DFT-HSE06 run on α-AlF3, Mn interstitial finished: distance from the Mn atom to its nearest neighbour, F (charge +2) = 2.07 Å, distance from the Mn atom to its nearest neighbour, F (charge +1) = 2.12 Å